Simulation summary

Compound  Symmetry  System  Method  Calculated band gap [eV]
BaAu2P4  #70  +1% isotropic strain within the (010) plane  HSE06  0.67